First-principles data

At the PBEsol level, Zr6MnRu3Ga2O2 (space group R-3m) shows a ΔEf of -1.19 eV/atom.
According to r2SCAN, Sc2ZrTaN5 (space group P-1) has a ΔEf of -1.79 eV/atom.
At the r2SCAN level, Y4B3 (space group P-3m1) shows a ΔEf of -0.35 eV/atom.
According to r2SCAN, YTi4N5 (space group P21/m) has a ΔEf of -1.86 eV/atom.
At the r2SCAN+rVV10 level, Nb3Rh2As2 (space group I4/mmm) shows a ΔEf of -0.41 eV/atom.
At the r2SCAN level, Tc3CN (space group P63mc) shows a ΔEf of -0.06 eV/atom.
At the r2SCAN level, LaLu2N3 (space group P-3m1) shows a ΔEf of -1.80 eV/atom.
According to r2SCAN+U, NaCuNi3O8 (space group R-3m) has a ΔEf of -0.90 eV/atom.
At the r2SCAN level, AlHf2O3 (space group P21/c) shows a ΔEf of -2.78 eV/atom.
At the r2SCAN+rVV10 level, Mo4N3 (space group Imm2) shows a ΔEf of -0.32 eV/atom.
At the r2SCAN level, W5Ge4 (space group P21/m) (spin-paired calculation) shows a ΔEf of 0.11 eV/atom.
At the r2SCAN level, BaSr2MoSe6 (space group P2) shows a ΔEf of -1.60 eV/atom.
According to r2SCAN, FeB2 (space group P63/mmc) has a ΔEf of -0.11 eV/atom.
At the r2SCAN level, ScW4B (space group Pmmn) shows a ΔEf of -0.18 eV/atom.
According to r2SCAN+rVV10, B24C3O2 (space group Cm) has a ΔEf of -0.42 eV/atom.
According to r2SCAN+rVV10, Ag2CdGeTe4 (space group I-42m) has a ΔEf of -0.17 eV/atom.
According to r2SCAN, AgInO(AsO4) (space group P-1) has a ΔEf of -1.19 eV/atom.
At the r2SCAN level, AgHf2O3(BO3) (space group P21/m) shows a ΔEf of -2.75 eV/atom.
According to r2SCAN, GdIrO3 (space group Imma) has a ΔEf of -2.15 eV/atom.
According to r2SCAN, Na4WSe4S (space group P212121) has a ΔEf of -0.97 eV/atom.
According to r2SCAN, BiOF (space group P42/m) has a ΔEf of -1.87 eV/atom.
According to r2SCAN, BeB2C2 (space group Pm) has a ΔEf of -0.13 eV/atom.
At the r2SCAN level, Ag2Ir2O5 (space group C2/m) shows a ΔEf of -0.48 eV/atom.
According to r2SCAN+rVV10, In2UO6 (space group Pbcn) has a ΔEf of -2.50 eV/atom.
According to r2SCAN, Nb3MnC (space group Cm) has a ΔEf of -0.19 eV/atom.
At the r2SCAN+rVV10 level, ZnAuF3 (space group Pca21) shows a ΔEf of -1.83 eV/atom.
At the r2SCAN level, Ba2MgIrO6 (space group R-3m) shows a ΔEf of -2.28 eV/atom.
At the r2SCAN+rVV10 level, NiFeAl2S5 (space group Cm) shows a ΔEf of -0.90 eV/atom.
At the r2SCAN level, Sr2ZnGeS5 (space group Cmce) shows a ΔEf of -1.42 eV/atom.
According to r2SCAN+rVV10, Mg2CrBi (space group P4/nmm) has a ΔEf of 0.12 eV/atom.
At the r2SCAN level, YRuVO6 (space group Pna21) shows a ΔEf of -2.47 eV/atom.
According to r2SCAN, Ca2Ru3Ir2B4 (space group Fmmm) has a ΔEf of -0.48 eV/atom.